First-principles data

r2SCAN predicts that Co₂HfIn (P4/mmm) has a largest spin moment within a sphere of 1.36 μB.

r2SCAN gives Pr₂Zn₁₇ (P6₃/mmc) an energy of formation of -0.30 eV per atom.

r2SCAN gives Ag2GeSeS2 (Cmc21) a shear modulus of 13.8 GPa, a Young's modulus of 38.2 GPa, a Poisson ratio of 0.38, a density of 5.07 g/cm³, a hydrostatic bulk modulus of 54.3 GPa and a universal anisotropy index of 0.14.

r2SCAN predicts that Sr₂Pd₄AgGa₃ (P4̄m2) has a permittivity at 633 nm (ε1) of -10 and a permittivity at 633 nm (ε2) of 10.

r2SCAN predicts that LiBiSe₂ (R3̄m) has a volume of 24.3 Å³ per atom.

r2SCAN gives BaNd₂CoS₅ (I4/mcm) a distance to the next valence band of its spin of 0.19 eV.

r2SCAN predicts that Ti2RuCu (P4/mmm) has a mean Bader basin volume (Ti) of 10.0 Å³, a mean Bader basin volume (Ru) of 20.4 Å³ and a mean Bader basin volume (Cu) of 17.0 Å³.

r2SCAN gives Pt5Zn2Si (Pbam) an energy of formation of -0.61 eV per atom.